DFT (r2SCAN) gives an added La atom in a-Y2Si2O7 (charge +1, mean over cells' lowest sites) (remark: this method missed its lab check; a learned potential made the glass) a distance from La to its nearest atom of 2.30 Å.